Os7Ru2As6 (space group R3) by SevenNet-0 (machine-learned potential) → largest normal-mode wavenumber at the simulation cell's Brillouin-zone center 244.7 1/cm, alloy formation enthalpy from the P-3m1 parent compounds Ru3As2 and Os3As2 -8.541 meV per atom
YSc2Hf3Ir6 (space group Immm) by MACE-MPA-0 (machine-learned potential) → largest normal-mode wavenumber at the simulation cell's Brillouin-zone center 248.0 1/cm, ν_VRH 0.409, longitudinal sound velocity v_l (polycrystalline) 3.754 km s⁻¹, speed of sound (shear waves, polycrystal) 1.475 km s⁻¹, Debye temperature (elastic) 190.5 K
Ti2WCo3Al3 (space group Amm2) by PET-OMat-S (machine-learned potential) → largest normal-mode wavenumber at the simulation cell's Brillouin-zone center 417.7 1/cm
Tl3SbAs2Te6 (space group C2/m) by SevenNet-l3i5 (machine-learned potential) → largest normal-mode wavenumber at the simulation cell's Brillouin-zone center 138.6 1/cm, alloy formation enthalpy from the R-3m parent compounds TlAsTe2 and TlSbTe2 6.628 meV per atom
Ta3CuAu2Zn6 (space group Cmmm) by SevenNet-0 (machine-learned potential) → largest normal-mode wavenumber at the simulation cell's Brillouin-zone center 210.2 1/cm, alloy formation enthalpy from the P4/mmm parent compounds TaCuZn2 and TaAuZn2 -10.91 meV per atom
Sn3TeSeS4, 2D sheet by r²SCAN → largest normal-mode wavenumber at the simulation cell's Brillouin-zone center 329.8 1/cm, ΔE_mix vs. isostructural 2D Sn3Se2S4 and 2D Sn3Te2S4 4.271 meV per atom
Mn4Fe3NiGe4 (space group Imm2) by SevenNet-0 (machine-learned potential) → largest normal-mode wavenumber at the simulation cell's Brillouin-zone center 265.7 1/cm, alloy formation enthalpy from the P63/mmc parent compounds MnFeGe and MnNiGe -9.155 meV per atom
Rb4TiVF10 (space group C2/m) by CHGNet 0.3.0 (machine-learned potential) → largest normal-mode wavenumber at the simulation cell's Brillouin-zone center 506.5 1/cm, alloy formation enthalpy from the Immm parent compounds Rb2TiF5 and Rb2VF5 -29.86 meV per atom
Fe3RuAl12 (space group Amm2) by SevenNet-0 (machine-learned potential) → largest normal-mode wavenumber at the simulation cell's Brillouin-zone center 340.1 1/cm, alloy formation enthalpy from the P42/mnm parent compounds FeAl3 and RuAl3 -15.79 meV per atom
LaCrCl6 (space group Fm-3m) by GGA-PBEsol → largest normal-mode wavenumber at the simulation cell's Brillouin-zone center 352.9 1/cm, largest on-site spin moment 2.669 μB, ν_VRH 0.327
ordered SrIn1.5Ga0.5O4 (space group R-3m) by r²SCAN+D3(BJ)-ATM → largest normal-mode wavenumber at the simulation cell's Brillouin-zone center 626.5 1/cm, alloy formation enthalpy from the Fd-3m parent compounds SrIn2O4 and SrGa2O4 6.740 meV per atom
ordered Ba0.5Ca0.5Rh3Ge2 (space group P6/mmm) by HSEsol → largest normal-mode wavenumber at the simulation cell's Brillouin-zone center 318.9 1/cm
Ag3Au5Al6 (space group Amm2) by SevenNet-0 (machine-learned potential) → largest normal-mode wavenumber at the simulation cell's Brillouin-zone center 295.1 1/cm, alloy formation enthalpy from the I4/mmm parent compounds Au4Al3 and Ag4Al3 -24.46 meV per atom
Au4Bi4O4SeS3 (space group Imm2) by SevenNet-l3i5 (machine-learned potential) → largest normal-mode wavenumber at the simulation cell's Brillouin-zone center 448.4 1/cm, alloy formation enthalpy from the Cmme parent compounds AuBiOS and AuBiOSe 1.957 meV per atom
MgCd3Ga5 (space group Fmm2) by SevenNet-l3i5 (machine-learned potential) (remark: doubtful: it relaxed to a cell whose proportions differ from the given one's by over 8%) → largest normal-mode wavenumber at the simulation cell's Brillouin-zone center 173.8 1/cm, alloy formation enthalpy from the I4/mmm parent compounds MgCd8 and MgGa8 22.98 meV per atom
Ba6ScAl3O12 (space group Amm2) by rigid-ion Morse (force field) → largest normal-mode wavenumber at the simulation cell's Brillouin-zone center 767.6 1/cm